DFT results

Rb2PbCeS4 (space group #10); r2SCAN+rVV10; energy above hull: 1 meV/atom; cohesive energy: 4.22 eV/atom; density: 4.62 g/cm³; formation energy with spin-orbit coupling: -1.513 eV/atom
Gd2GeCl2 (space group #164); r2SCAN+rVV10; theoretical band gap: 0.3 eV
CuMn5Br12 (space group #12); r2SCAN+U+rVV10; electron mass (along b): 29 m_e; electron mass (at 11° from a): 30 m_e
Ba2PH (space group #14); r2SCAN+rVV10; gap slope with pressure: -25.2 meV/GPa; theoretical gap slope with log volume: 0.79 eV; theoretical least direct gap slope with log volume: 0.79 eV; hydrostatic bulk modulus: 31.3 GPa
K2SrCu2Cl6 (space group #12); r2SCAN+rVV10 shifted to the HSE06 gap; refractive index at 589 nm (at 7° from c): 1.69; refractive index at 589 nm (along b): 1.70; refractive index at 589 nm (nearly perpendicular to the bc plane): 1.72
Sr3Al4O9 (space group P-1); DFT (r2SCAN); bulk over shear modulus: 2.39; longitudinal sound speed: 6.17 km/s; transverse sound speed: 3.20 km/s; mean sound speed: 3.58 km/s; Debye temperature: 438 K; minimum lattice thermal conductivity: 1.2 W/(m K)
KNa2HgF6 (space group #146); DFT (r2SCAN); states at Fermi level with spin-orbit coupling: 1.00 per eV per atom
RbCrP2Se2S5 (space group #5); r2SCAN+rVV10; mean Bader basin volume (Rb): 28.5 Å³; mean Bader basin volume (Cr): 10.1 Å³; mean Bader basin volume (P): 11.5 Å³; mean Bader basin volume (Se): 31.5 Å³; mean Bader basin volume (S): 29.3 Å³